Crystal & Space group & Case & Method & Remark & Result \\
\hline
Ir$_5$Mn$_3$ & Cmmm & manganese-site cobalt (CoMn) (next to 10 Ir and 2 Mn), 1 in 12 & DFT-PBEsol & doubtful: the cells may be in different spin or electronic states, so their differences needn't come from the stated change & ΔE$_{sub}$ 1.9 eV \\
AgPd$_8$(110) surface & I4/mmm & 11.7 Å film & DFT-r2SCAN & - & workfunction 5.1 eV \\
CaNi$_2$P$_4$(100) surface & Fddd & 6.4 Å film & HISS & doubtful: it includes the strain energy of another functional's geometry & specific surface energy 1.0 J/m² \\
B$_2$V & - & (10$\bar{1}$1) thin film, about 8 Å thick, with Ta for the outermost V & DFT-HSE06 & - & calculated E$_g$ 0.0 eV \\
Cu$_3$Si(0001) surface & P6$_3$/mmc & 10.2 Å film & DFT (LDA) & - & workfunction 5.2 eV \\
CsYSnCl6 (11-20) surface & P312, #149 & thickness t = 10.8 Å & DFT-PBEsol & - & ionization energy 6.5 eV \\
Sr6AlGa3As8 & P1 & - & PET-OMAD-S+D3(BJ) (machine-learned potential) & - & mean atomic volume 25 Å³ per atom \\
Ca$_2$InPd$_4$Sb$_3$ & P$\bar{4}$m2 & neutral indium on the antimony site (InSb) (4-fold site), 30-atom cell, from the pure elements & DFT-HSE06 & doubtful: it includes the strain energy of another functional's geometry & ΔE$_f$ 0.1 eV \\
C$_5$MoTiZr$_3$ & Cm & - & r2SCAN+D3(BJ)-ATM & - & density of states within about 0.4 eV of the Fermi energy 0.227 states/eV per atom \\
N$_2$STi$_2$(010) surface & Cmc2$_1$ & 11.8 Å film & DFT-r2SCAN & - & ionization energy 5.9 eV \\
AgAs2 & P21/c & (001) surface, 11.6 Å film & mTASK & - & conduction band minimum below the vacuum level 4.5 eV \\
Cu$_5$Pd & Cmmm & - & SevenNet-l3i5 (machine-learned potential) & - & E$_{form}$ -0.1 eV atom⁻¹ \\
K2S3 & Cmc21 & (100) surface, 3.6 Å film & DFT (LDA) & doubtful: it includes the strain energy of another functional's geometry & specific surface energy 0.4 J/m² \\
Fe$_2$Hf$_3$Ni & P4/mmm & nickel-site platinum (PtNi), 1 in 4 & DFT-r2SCAN & - & cell length a 3.125 Å; cell length c 9.606 Å; ⟨d$_{NN}$⟩ (dopant site, 8-fold coordination) 2.795 Å; relative change in volume per atom 1.429 % \\
ScSbSeTe2 & C2/m & neutral Te-on-Se antisite (next to 6 Sb), 30-atom cell, from the pure elements & r2SCAN+D3(BJ) & - & ΔE$_f$ 0.5 eV \\
Au$_3$Ge$_2$Sn$_2$(001) surface & C2/m & 6.2 Å film & DFT-PBEsol & - & density of states within about 0.2 eV of the Fermi energy 0.468 states/eV per atom \\
LiTiNO & Pmmn & neutral Li vacancy, 32-atom cell, from the pure elements & DFT-HSE06 & doubtful: it includes the strain energy of another functional's geometry & ΔE$_f$ 4.4 eV \\
Pt$_3$S$_5$Se$_5$Zr$_2$ & P3m1 & neutral zirconium vacancy (VZr) (next to 6 S), 45-atom cell, from the pure elements & r2SCAN+D3(BJ) & - & ΔE$_f$ 9.6 eV \\
InPt$_5$ & Cmmm & - & DFT-PBEsol & - & calculated E$_g$ 0.0 eV \\
Sr3AgIn & Cmcm & (001) surface, 8.5 Å film & DFT-PBEsol & - & density of states within about 0.2 eV of the Fermi energy 0.885 states/eV per atom \\
Ga$_2$MnNiRh$_4$ & P4/mmm & neutral nickel vacancy (VNi), 32-atom cell & PBEsol+DMFT & - & largest lasting magnetic moment of any d shell in the paramagnetic regime 3.783 μB; max. instantaneous d moment 3.922 μB \\
Cr$_8$N(100) surface & P4$_2$/mnm & 4.1 Å film & SevenNet-l3i5 (machine-learned potential) & - & specific surface energy 3.5 J/m² \\
CdNaO$_2$Rb(001) surface & C2/c & 7.2 Å film & DFT (LDA) & - & ionization energy 3.9 eV \\
Ge$_2$Mo$_2$Ru$_3$Si$_3$ & P2/m & neutral germanium vacancy (VGe), 30-atom cell, from the pure elements & DFT-HSE06 & doubtful: it includes the strain energy of another functional's geometry & ΔE$_f$ 0.8 eV \\
diamond-cubic Ge & Fd$\bar{3}$m & substitutional molybdenum atom (MoGe), 1 in 54 & PBE0 & - & net spin magnetisation per cell 2 μB; largest atomic spin magnetic moment 1.521 μB \\
ordered Ca$_3$Sn$_{0.5}$Ge$_{0.5}$O & Pmma & - & DFT-HSE06 & - & cell length a 6.761 Å; b-axis lattice constant 4.779 Å; cell length c 13.51 Å; volumetric mass density 3.530 g/cc; mean nearest-neighbour (NN) spacing 2.576 Å; mean separation ⟨d⟩ between germanium and its 12 closest neighbors 3.358 Å \\
MoNb$_8$V$_2$ & C2/m & - & MACE-MPA-0 (machine-learned potential) & - & E$_{form}$ 0.0 eV atom⁻¹ \\
RhPdZnGa & P4mm & neutral Rh-on-Ga antisite, 32-atom cell, from the pure elements & DFT-r2SCAN & - & ΔE$_f$ 1.5 eV \\
CuNiRhZn(110) surface & F$\bar{4}$3m & 8.2 Å film & vdW-DF-cx & - & density of states within about 0.2 eV of the Fermi energy 1.431 states/eV per atom \\
Mo$_5$Ta$_4$ & I4/mmm & - & DFT-r2SCAN & - & density of states within about 0.4 eV of the Fermi energy 0.659 states/eV per atom \\
Ni$_4$Si(110) surface & I4/m & 3.8 Å film & PBEsol+DMFT & - & largest lasting magnetic moment of any d shell in the paramagnetic regime 0.221 μB; max. instantaneous d moment 0.989 μB; mass enhancement factor 1.901 \\
ScAlCl6 & R3, #146 & neutral V_Cl center (site 2 of 2), calculated in a cell of 32 atoms & rev-vdW-DF2 & - & calculated largest energy gap near the Fermi level 3.790 eV; calculated E$_{gap}$ (HOMO-LUMO) 0.056 eV \\